Simulation summary

Crystal, Symmetry, Functional, Density of states within about 0.2 eV of the Fermi level [states/eV per atom], Shear modulus (Hill average) [GPa], Young's modulus (Hill average) [GPa], Poisson's ratio (Hill average)
Ta2Te3, #11, rVV10, 0.387, 22.47, 56.60, 0.259